DFT results

| Formula | Symmetry | System | Theory | Remark | Result |
|---|---|---|---|---|---|
| zinc-blende GeSi | - | K_Ge, under the most favorable growth conditions for the defect | r2SCAN with HSE06 band edges | - | defect formation energy at the valence band maximum (q = +1) 4.97 eV; defect formation energy at the valence band maximum (q = 0) 5.14 eV; defect formation energy at the valence band maximum (q = -1) 5.77 eV; defect formation energy at the valence band maximum (q = -2) 6.78 eV; defect formation energy at the valence band maximum (q = -3) 8.02 eV |
| Sr2YRhO6 | P21/c | (010) surface, ending in O over O and Sr | DFT-r2SCAN | - | Rh magnetic moment (topmost sites, within atomic spheres) 0.82 μ_B |
| CaBiBS4 | No. 12 | - | r2SCAN+rVV10 | - | electron affinity (EA) of a single layer 3.75 eV; layer height h from lowest to highest nucleus 6.15 Å; centre-to-centre layer separation in the crystal 8.13 Å; minimum interatomic separation between neighbouring layers 3.48 Å |
| 2H-SnS2 | No. 164 | S_Sn | r2SCAN+rVV10 with HSE06 band edges | further charges may be stable | (0/+) donor level above the valence band 0.34 eV; (0/+) donor level below the conduction band 1.98 eV |
| SmPdP (0001) | No. 194 | outermost layer a half layer of Sm, subsurface PdP | DFT-r2SCAN | - | specific surface energy 1.5 J m⁻² |
| KBH4 | No. 137 | Si_B | r2SCAN with HSE06 band edges | - | (0/+) donor level above the valence band 5.13 eV; (0/+) donor level below the conduction band 2.27 eV; (-/0) acceptor level above the valence band 5.53 eV; (-/0) acceptor level below the conduction band 1.87 eV |
| corundum (Al2O3) | - | Rh_Al | DFT-HSE06 | - | emission FWHM at 300 K for hole capture in charge state -1 0.86 eV |
| TlMnAs3S6 (11-20) | No. 159 | outermost layer S, subsurface As (out of AsS) and S, from the bulk band edges | DFT-HSE06 | - | CBM depth below vacuum 4.2 eV |
| NbS3-I | P-1 | Cl on S's site, site 2i at 0.04 0.13 0.84 | r2SCAN+rVV10 with HSE06 band edges | - | (-/+) transition level above the valence band 0.58 eV; (-/+) transition level below the conduction band 0.51 eV |
| SrGa2O4 | P21/c | O vacancy, site 4e at 0.45 0.14 0.47 | r2SCAN with HSE06 band edges | further charges may be stable | (0/2+) transition level above the valence band 2.24 eV; (0/2+) transition level below the conduction band 2.29 eV |
| CsDyCdTe3 | Cmcm | (011) surface, ending in Cd over Te, from the bulk band edges | r2SCAN+rVV10 | 4f levels left out | CBM depth below vacuum 3.0 eV |
| Al2SbAs | No. 115 | Mn_Al | r2SCAN+rVV10 with HSE06 band edges | - | (-/0) acceptor level above the valence band 0.61 eV; (-/0) acceptor level below the conduction band 0.72 eV |
| BaPdGe3 | No. 107 | neutral V_Ba, Ba-rich conditions | DFT-r2SCAN | - | formation energy E_f 3.8 eV |
| ε-GaSe | - | V_Ga, Wyckoff position 2g (0, 0, 0.08), chemical potential limit giving the lowest defect formation energy | r2SCAN+rVV10 with HSE06 band edges | further charges may be stable | formation energy with the Fermi level at midgap 1.55 eV |
| Mg2ZrO4 (11-1) | No. 12 | outermost layer O, subsurface O and Mg | DFT-r2SCAN | - | theoretical forbidden gap width at the crystal surface 4.07 eV |
| Sc4PdAgZn2 (0001) | No. 166 | outermost layer Sc, subsurface Zn | DFT-r2SCAN | - | electron work function 2.9 eV |